DFT results

Fe–Cs pair (neutral atoms, isolated), lowest-energy electronic solution found, head-on encounter, energy as ECM by scalar-relativistic PBE0 (remark: not checked against measurements) => distance of closest approach (at 1000 eV) 0.624 Å, distance of closest approach (at 3000 eV) 0.4482 Å
He–Cr pair (neutral atoms, isolated), lowest-energy electronic solution found, head-on encounter, energy as ECM by scalar-relativistic PBE0 (remark: not checked against measurements) => distance of closest approach (at 1000 eV) 0.2157 Å, distance of closest approach (at 3000 eV) 0.1133 Å
Mn–Tc pair (neutral atoms, isolated), lowest-energy electronic solution found, head-on encounter, energy as ECM by scalar-relativistic r²SCAN (remark: not checked against measurements; r2SCAN's free Tc atom has a configuration that isn't the lowest in CCSD(T)) => distance of closest approach (at 1 eV) 1.609 Å, distance of closest approach (at 3 eV) 1.515 Å, distance of closest approach (at 10 eV) 1.374 Å, distance of closest approach (at 30 eV) 1.209 Å, distance of closest approach (at 100 eV) 0.995 Å
an isolated pair of neutral Ag and Te atoms, lowest electronic state found, head-on collision, by centre-of-mass energy by scalar-relativistic ωB97M-V (remark: not checked against measurements) => distance of closest approach (at 1000 eV) 0.723 Å, distance of closest approach (at 3000 eV) 0.523 Å
Ar–Br pair (neutral atoms, isolated), lowest-energy electronic solution found, head-on encounter, energy as ECM by scalar-relativistic ωB97M-V (remark: not checked against measurements) => distance of closest approach (at 1000 eV) 0.532 Å, distance of closest approach (at 3000 eV) 0.3578 Å
an isolated pair of neutral Ar and Cd atoms, lowest electronic state found, head-on collision, by centre-of-mass energy by scalar-relativistic CCSD(T) (remark: not checked against measurements) => distance of closest approach (at 1 eV) 2.453 Å, distance of closest approach (at 3 eV) 2.080 Å, distance of closest approach (at 10 eV) 1.707 Å, distance of closest approach (at 30 eV) 1.396 Å, distance of closest approach (at 100 eV) 1.071 Å, distance of closest approach (at 300 eV) 0.817 Å
pair of neutral Zn atoms in vacuum, lowest-energy electronic solution found, head-on encounter, energy as ECM by scalar-relativistic r²SCAN (remark: not checked against measurements) => distance of closest approach (at 1000 eV) 0.554 Å, distance of closest approach (at 3000 eV) 0.3894 Å
B–Sn pair (neutral atoms, isolated), lowest-energy electronic solution found, head-on encounter, energy as ECM by scalar-relativistic r²SCAN (remark: not checked against measurements) => distance of closest approach (at 1000 eV) 0.3989 Å, distance of closest approach (at 3000 eV) 0.2527 Å
an isolated pair of neutral Au and Tl atoms, lowest electronic state found, head-on collision, by centre-of-mass energy by scalar-relativistic LDA (remark: not checked against measurements) => distance of closest approach (at 300 eV) 1.057 Å, distance of closest approach (at 1000 eV) 0.802 Å, distance of closest approach (at 3000 eV) 0.602 Å
Y–Lu pair (neutral atoms, isolated), lowest-energy electronic solution found, head-on encounter, energy as ECM by scalar-relativistic Hartree-Fock (remark: not checked against measurements) => distance of closest approach (at 1000 eV) 0.690 Å, distance of closest approach (at 3000 eV) 0.511 Å
Li–B pair (neutral atoms, isolated), lowest-energy electronic solution found, head-on encounter, energy as ECM by scalar-relativistic ωB97M-V (remark: not checked against measurements) => distance of closest approach (at 1 eV) 1.401 Å, distance of closest approach (at 3 eV) 1.235 Å, distance of closest approach (at 10 eV) 0.937 Å, distance of closest approach (at 30 eV) 0.637 Å, distance of closest approach (at 100 eV) 0.4119 Å, distance of closest approach (at 300 eV) 0.2527 Å
an isolated pair of neutral Cl and Sn atoms, lowest electronic state found, head-on collision, by centre-of-mass energy by scalar-relativistic CCSD(T) (remark: not checked against measurements; less sure, as one determinant describes the pair poorly) => distance of closest approach (at 1000 eV) 0.583 Å
O–Si pair (neutral atoms, isolated), lowest-energy electronic solution found, head-on encounter, energy as ECM by scalar-relativistic MP2 (remark: not checked against measurements) => distance of closest approach (at 1000 eV) 0.3179 Å, distance of closest approach (at 3000 eV) 0.1874 Å
an isolated pair of neutral Ti and Pb atoms, lowest electronic state found, head-on collision, by centre-of-mass energy by scalar-relativistic MP2 (remark: not checked against measurements; lacks spin-orbit coupling, which matters here; less sure, as one determinant describes the pair poorly) => distance of closest approach (at 10 eV) 1.712 Å
P–In pair (neutral atoms, isolated), lowest-energy electronic solution found, head-on encounter, energy as ECM by scalar-relativistic LDA (remark: not checked against measurements) => distance of closest approach (at 1 eV) 1.786 Å, distance of closest approach (at 3 eV) 1.695 Å, distance of closest approach (at 10 eV) 1.519 Å, distance of closest approach (at 30 eV) 1.291 Å, distance of closest approach (at 100 eV) 1.018 Å, distance of closest approach (at 300 eV) 0.792 Å
Y–Mo pair (neutral atoms, isolated), lowest-energy electronic solution found, head-on encounter, energy as ECM by scalar-relativistic r²SCAN (remark: not checked against measurements) => distance of closest approach (at 1000 eV) 0.656 Å, distance of closest approach (at 3000 eV) 0.468 Å